First-principles data

crystal  symmetry  case  theory  remark  surface energy per unit area [J m⁻²]
cubic EuPd₃  Pm3̄m  (111) slab, 7.1 Å film  PET-OMat-S (machine-learned potential)  -  0.94
tetragonal SrCaTi₂O₆  I4̄2m  (100) slab, 10.8 Å film  MACE-MPA-0 (machine-learned potential)  -  0.84
monoclinic Nb₂CoSi₂  C2/m  (010) slab, 3.7 Å film  GGA-PBEsol  -  2.78
trigonal MnSb₂O₆  P3̄1m  (112̄0) slab, 10.4 Å film  LDA+U  doubtful: it includes the strain energy of another functional's geometry  1.63
tetragonal LaCu₂P₂  P4/nmm  (100) slab, 8.4 Å film  HSE06  doubtful: it includes the strain energy of another functional's geometry  0.80
K5CuSb2  R-3m  (10-10) surface, 8.5 Å film  r²SCAN  -  0.38
LiO3  Imm2  (100) surface, 5.4 Å film  MS1  doubtful: it includes the strain energy of another functional's geometry  0.16
tetragonal Sc₅RhAg₄  P4/mmm  (101) slab, 6.5 Å film  GGA-PBEsol  -  1.49
tetragonal TiCuGeSi  P4/nmm  (100) slab, 9.0 Å film  LDA  doubtful: it includes the strain energy of another functional's geometry  2.20
MgHf2In3  P4/mmm  (110) surface, 6.6 Å film  vdW-DF3-opt1  doubtful: it includes the strain energy of another functional's geometry  1.24
TiTaSn  I4/mmm  (001) surface, 21.9 Å film  HSE06  doubtful: it includes the strain energy of another functional's geometry  0.96
trigonal ScRu₃Sn₂  P3̄m1  (101̄0) slab, 3.9 Å film  r²SCAN  -  1.99
Na2CdSiSe4  I-42m  (001) surface, 9.9 Å film  LDA  doubtful: it includes the strain energy of another functional's geometry  0.84
tetragonal YNbAsO  P4/nmm  (100) slab, 3.9 Å film  HISS  doubtful: it includes the strain energy of another functional's geometry  1.43
orthorhombic YTaN₂O  Pnma  (100) slab, 8.5 Å film  HISS+SOC  doubtful: it includes the strain energy of another functional's geometry  1.86
orthorhombic V₂TiMoO₈  Immm  (010) slab, 9.8 Å film  GGA-PBEsol  -  0.78
tetragonal SrRh₂Zn₂  I4/mmm  (100) slab, 10.6 Å film  r2SCAN+D3(BJ)-ATM  -  1.40
ScNb2O6  P21/c  (001) surface, 8.5 Å film  GGA-PBEsol  -  0.91
TlNiO3  Pnma  (001) surface, 10.4 Å film  PET-OMat-S (machine-learned potential)  -  0.89
monoclinic Y₄N₂Te₃  C2/m  (010) slab, 6.1 Å film  r²SCAN  -  0.95
monoclinic Ta₂WMo₆  C2/m  (100) slab, 12.2 Å film  HSE06  doubtful: it includes the strain energy of another functional's geometry  3.45
tetragonal BaZn₂AlSn  I4mm  (100) slab, 4.6 Å film  rMS-RPBEl  doubtful: it includes the strain energy of another functional's geometry  0.69
monoclinic Mg₃Pb₄Se₇  C2/m  (110) slab, 8.0 Å film  PET-OMAD-S (machine-learned potential)  -  0.41
Rb2SnZn2Te4  C2/m  (010) surface, 8.9 Å film  PET-MAD-S 1.6 (machine-learned potential)  -  0.29